DFT results

* amorphous In-Zn mixed oxide with a molar In-to-Zn ratio of 1:3, Zn atom (bonded to 4 O; 3.07 Å from the defect) at an O vacancy holding one H (charge -1; as H on metal; the missing O was bonded to 1 In and 3 Zn; nearest metals Zn at 1.5 Å, Zn at 1.9 Å, In at 2.2 Å, Zn at 2.7 Å and Zn at 2.9 Å): LAK on r²SCAN geometries (remark: such values missed their lab check; a learned potential made the glass; it may ionize in a larger cell; metals trap two of the electrons, and in HSE06 such forms are almost never as stable as charge +1) quadrupole coupling C_Q of ⁶⁷Zn 16.9 MHz
* Li diffusion along the Σ11 (113)[1-10] symmetric tilt grain boundary in fcc Rh: DFT (PBEsol) (remark: the same calculation in r2SCAN missed its lab check) migration barrier of the pair of substitutional Li and a vacancy on Rh sites (along [1-10]) 1.13 eV, migration barrier of the pair of substitutional Li and a vacancy on Rh sites (along [33-2]) 1.86 eV, migration barrier of the Li interstitial or interstitialcy (along [1-10]) 2.22 eV, migration barrier of the Li interstitial or interstitialcy (along [33-2]) 2.32 eV
* W_Hf defect near the amorphous HfO2/1L WSe2 interface, distance to interface 1 = 5.9 Å, in a-HfO2, O coordination number 7: HISS (remark: one site in one model; not converged with the cell's size; the same calculation in HSE06 missed its lab check) effective correlation energy U (charge 0) 1.81 eV
* amorphous Ga-Zn mixed oxide with a molar Ga-to-Zn ratio of 1:1, O atom (bonded to 2 Ga and 1 Zn; 2.91 Å from the defect) at an O vacancy (charge +2; the missing O was bonded to 3 Ga; nearest metals Ga at 1.8 Å, Ga at 2.2 Å, Ga at 2.5 Å, Zn at 2.9 Å and Zn at 3.8 Å): LAK on r²SCAN geometries (remark: such values missed their lab check; a learned potential made the glass; includes a lasting rearrangement of the glass) quadrupole coupling C_Q of ¹⁷O 3.42 MHz
* amorphous In-Zn oxide (In:Zn = 1:5), 12 In atoms, defect-free, quenched sample 5: r2SCAN meta-GGA (remark: not checked against measurements; a learned potential made the glass) standard deviation over atoms of the initial-state In 1s shift 0.29 eV, lowest initial-state In 1s binding-energy shift (relative to their mean) -0.53 eV, highest initial-state In 1s binding-energy shift (relative to their mean) 0.50 eV
* theta-Al2O3, substitutional N impurity at the O site complexed with a substitutional Ga impurity at the Al site (N_O–Ga_Al), charge 0, spin 1/2, on the Al site with 4 O at a mean 1.77 Å and the O site with 3 Al at a mean 1.79 Å, about C1 symmetry, nucleus: Al with 5 O at 1.88 to 2.02 Å and 1 N at 1.90 Å, 1.9 Å from the atom with the most spin: PBEsol on HSE06 geometries quadrupole coupling eQVzz/h of ²⁷Al -7.79 MHz, net spin on the atom (in its Voronoi cell) -0.001 electrons
* trigonal Nb2N [P-31m], Mg in solid solution, rich limits from the elemental reference phases or the onset of spontaneous vacancy formation, neglecting secondary compound phases: optB86b-vdW on r²SCAN geometries (remark: the same calculation in r2SCAN missed its lab check) equilibrium activation energy of diffusion by Nb vacancies, from its most stable site (Nb-rich) 6.23 eV, equilibrium activation energy of diffusion by Nb vacancies, from its most stable site (N-rich) 4.65 eV
* monoclinic Ga2O3, substitutional S impurity at the O site complexed with a substitutional In impurity at the Ga site (S_O–In_Ga), charge +1, spin 1/2, on the O site with 3 Ga at a mean 1.91 Å and the Ga site with 6 O at a mean 2.00 Å, about C1 symmetry, nucleus: O with 3 Ga at 1.88 to 2.06 Å and 1 In at 2.18 Å, 3.05 Å from the atom with the most spin: r²SCAN on HSE06 geometries (remark: this charge is never the stable one) quadrupole coupling eQVzz/h of ¹⁷O -2.08 MHz, net spin on the atom (in its Voronoi cell) 0.027 electrons
* reaction SiHCl3* → SiCl3* + H* on Ni-terminated δ-Ni2Si(100) (axes b < a < c) precovered with 5.7 CO per nm², 1.05 nm² surface supercell: rev-vdW-DF2 (remark: this method missed its lab check on clean surfaces' barriers; the layer rearranges into a higher form than its reference, and a lower one may exist) energy of the transition state relative to the gas-phase reactant -0.46 eV, energy of the transition state less that on the clean surface, both relative to the gas 1.07 eV
* the reaction Al(CH3)F2* → Al(CH3)F* + F* on Al-terminated NiAl(100): optB88-vdW//rev-vdW-DF2 (remark: this method puts whole depositions too far uphill) reaction energy (each species adsorbed separately) 0.12 eV
* clean (110) surface of Cu, reaction SiH4 → SiH3* + H* (dissociative adsorption), surface cell area 1.08 nm²: RPBE//r²SCAN+rVV10 (remark: r2SCAN+rVV10 missed its lab check on barriers; a barrierless path may exist) activation barrier (from the adsorbed state) 0.03 eV, transition-state energy (relative to the separated reactants) 0.04 eV, reverse barrier 0.20 eV
* MeOH adsorbed on 4H-SiC(000-1), with one H on each top C atom, intact molecule, surface coverage 1.02 nm^-2: HSE06-D3//r²SCAN+rVV10 (remark: not checked against measurements) adsorption energy (negative if bound) -0.27 eV